Calculated properties

[r²SCAN+rVV10] RbIn5Te8 [I-4m2]: density = 5.28 g/cm³, formation energy with respect to competing phases = 25 meV/atom, cohesive energy = 2.95 eV atom⁻¹
[r²SCAN] RbB2AsO6 [Pna21]: density = 3.23 g/cm³, formation energy with respect to competing phases = 6 meV/atom, cohesive energy = 5.43 eV atom⁻¹
[r²SCAN] CuAl3SiAs4Se [P1]: density = 4.18 g/cm³, formation energy with respect to competing phases = 20 meV/atom, cohesive energy = 3.81 eV atom⁻¹
[r²SCAN+U] Pb4Bi3Fe2Cr3O16 [Cm]: density = 7.82 g/cm³, formation energy with respect to competing phases = 89 meV/atom
[r²SCAN] PdSn2O6 [P42/mnm]: density = 6.99 g/cm³, cohesive energy = 4.45 eV atom⁻¹
[r²SCAN+rVV10] pyrite-type MgTe2 [Pa-3]: density = 5.31 g/cm³, formation energy with respect to competing phases = -30 meV/atom, cohesive energy = 2.99 eV atom⁻¹
[r²SCAN+rVV10] Na2SnBrCl3 [Imm2]: density = 3.08 g/cm³, formation energy with respect to competing phases = 55 meV/atom, cohesive energy = 3.21 eV atom⁻¹
[r²SCAN] Ba2Sr2LaAl3Ta2O15 [R-3m]: density = 7.05 g/cm³, formation energy with respect to competing phases = 23 meV/atom, cohesive energy = 6.61 eV atom⁻¹